DFT results

GGA-PBEsol gives monoclinic GeSiN<sub>2</sub>O in Cm (under biaxial strain of -1.5% in the (001) plane) an E<sub>strained</sub> − E<sub>unstrained</sub> of 5.184 meV/atom and an avg. in-plane stress (+ = tension) of -3.961 GPa. DFT-LDA predicts that Cu2ZnGeSe4 in I-4 (-1.5% biaxial strain in the (100) plane) has an E<sub>strained</sub> − E<sub>unstrained</sub> of 2.665 meV/atom and an avg. in-plane stress (+ = tension) of -1.385 GPa. PET-OMAD-S (machine-learned potential) predicts that monoclinic ZrTi<sub>5</sub>N<sub>6</sub> in C2/m (uniaxial strain ∥ [010]: -1.2%) has an E<sub>strained</sub> − E<sub>unstrained</sub> of 1.567 meV/atom and a σ (uniaxial, tension positive) of -4.284 GPa. rigid-ion Morse (force field) gives cubic perovskite BaTiO<sub>3</sub> (uniaxial strain ∥ [001]: -1%) an E<sub>strained</sub> − E<sub>unstrained</sub> of 0.546 meV/atom and a σ (uniaxial, tension positive) of -1.376 GPa. MACE-MPA-0 (machine-learned potential) predicts that tetragonal Pb<sub>2</sub>TiSnO<sub>6</sub> in P4mm (uniaxial strain ∥ [001]: -3.6%) has an E<sub>strained</sub> − E<sub>unstrained</sub> of 3.655 meV/atom and a σ (uniaxial, tension positive) of -2.803 GPa. PET-MAD-S 1.6 (machine-learned potential) gives BaSrTi2O6 in Amm2 (-0.5% uniaxial strain along [100]) an E<sub>strained</sub> − E<sub>unstrained</sub> of 0.235 meV/atom and a σ (uniaxial, tension positive) of -1.204 GPa. MACE-MPA-0 (machine-learned potential) predicts that Pb2HfNbO6 in P4/mmm (-0.5% uniaxial strain along [001]) has an E<sub>strained</sub> − E<sub>unstrained</sub> of 0.258 meV/atom and a σ (uniaxial, tension positive) of -1.174 GPa. PET-OMat-S (machine-learned potential) gives Al3PAs2 in Cmc21 (+3% uniaxial strain along [010], other dimensions held) an E<sub>strained</sub> − E<sub>unstrained</sub> of 7.967 meV/atom and a σ (uniaxial, tension positive) of 3.711 GPa. r2SCAN meta-GGA gives hcp Ag in P6<sub>3</sub>/mmc (under biaxial strain of -2% in the (0001) plane) (remark: doubtful) an E<sub>strained</sub> − E<sub>unstrained</sub> of 8.606 meV/atom. GGA-PBEsol gives trigonal SnSi<sub>4</sub>C<sub>5</sub> in P3m1 (under biaxial strain of -3.6% in the (0001) plane) an E<sub>strained</sub> − E<sub>unstrained</sub> of 50.35 meV/atom and an avg. in-plane stress (+ = tension) of -20.74 GPa. MACE-MPA-0+D3(BJ) (machine-learned potential) gives tetragonal Ba<sub>2</sub>ZrTiO<sub>6</sub> in P4/mmm (uniaxial strain ∥ [110]: -1.2%) an E<sub>strained</sub> − E<sub>unstrained</sub> of 1.549 meV/atom and a σ (uniaxial, tension positive) of -2.963 GPa. GGA-PBE gives monoclinic CsLuS<sub>2</sub>O<sub>8</sub> in C2/m (+1.5% biaxial (100) strain at constant perpendicular cell length) an E<sub>strained</sub> − E<sub>unstrained</sub> of 0.951 meV/atom and an avg. in-plane stress (+ = tension) of 0.901 GPa. SevenNet-0 (machine-learned potential) gives tetragonal MgAg<sub>2</sub>SiS<sub>4</sub> in I-4 (under biaxial strain of +4.5% in the (001) plane) an E<sub>strained</sub> − E<sub>unstrained</sub> of 12.23 meV/atom and an avg. in-plane stress (+ = tension) of 1.962 GPa. PBE+D3(BJ) gives monoclinic TiZr<sub>2</sub>TaSe<sub>8</sub> in C2/m (under biaxial strain of +1.5% in the (100) plane) an E<sub>strained</sub> − E<sub>unstrained</sub> of 3.722 meV/atom and an avg. in-plane stress (+ = tension) of 1.819 GPa. DFT-LDA predicts that an ultrathin sheet of ZrSnS<sub>4</sub> (uniaxial ΔL/L<sub>0</sub> = +2% along the in-plane direction orthogonal to a shortest lattice vector) has an E<sub>strained</sub> − E<sub>unstrained</sub> of 2.416 meV/atom and a uniaxial stress (tension positive) of 1.102 N/m. r2SCAN meta-GGA predicts that trigonal Pb<sub>3</sub>Se<sub>2</sub>Te in P-3m1 (+1.5% biaxial (0001) strain at constant perpendicular cell length) has an E<sub>strained</sub> − E<sub>unstrained</sub> of 4.539 meV/atom and an avg. in-plane stress (+ = tension) of 1.567 GPa. GFN1-xTB (tight binding) predicts that Mo3CrS4Se4 in P3m1 (+0.8% uniaxial strain along [11-20]) (remark: doubtful: it relaxed to a cell whose proportions differ from the given one's by over 8%) has an E<sub>strained</sub> − E<sub>unstrained</sub> of 0.387 meV/atom and a σ (uniaxial, tension positive) of 0.876 GPa. GFN1-xTB (tight binding) gives rhombohedral Sn<sub>3</sub>Si<sub>2</sub>Ge<sub>5</sub> in R3m (uniaxial strain ∥ [0001]: +1.6%) an E<sub>strained</sub> − E<sub>unstrained</sub> of 1.937 meV/atom and a σ (uniaxial, tension positive) of 1.444 GPa. r2SCAN meta-GGA gives MgGeO3 in R32 (-0.8% biaxial strain in the (11-20) plane) an E<sub>strained</sub> − E<sub>unstrained</sub> of 1.739 meV/atom and an avg. in-plane stress (+ = tension) of -3.256 GPa. GFN1-xTB (tight binding) gives Al4P2AsSb in Pmm2 (-1% biaxial strain in the (010) plane) an E<sub>strained</sub> − E<sub>unstrained</sub> of 1.824 meV/atom and an avg. in-plane stress (+ = tension) of -1.310 GPa. MACE-MPA-0 (machine-learned potential) predicts that Ni2Cu3 in C2/m (+2% biaxial strain in the (001) plane, other dimensions held) has an E<sub>strained</sub> − E<sub>unstrained</sub> of 9.332 meV/atom and an avg. in-plane stress (+ = tension) of 6.213 GPa. GGA-PBE predicts that β-Ge<sub>3</sub>N<sub>4</sub> (uniaxial strain ∥ [0001]: +0.8%) has an E<sub>strained</sub> − E<sub>unstrained</sub> of 0.895 meV/atom and a σ (uniaxial, tension positive) of 2.754 GPa. PET-OMat-S (machine-learned potential) gives trigonal MgCd<sub>2</sub>Hg<sub>3</sub>Se<sub>6</sub> in P3m1 (uniaxial strain ∥ [1-100]: +3%) an E<sub>strained</sub> − E<sub>unstrained</sub> of 3.592 meV/atom and a σ (uniaxial, tension positive) of 1.307 GPa. PET-OMat-S (machine-learned potential) gives TiSiC2 in P63mc (+2.25% shear strain between [1-100] and [0001]) an E<sub>strained</sub> − E<sub>unstrained</sub> of 1.055 meV/atom and a tangential stress of 1.244 GPa.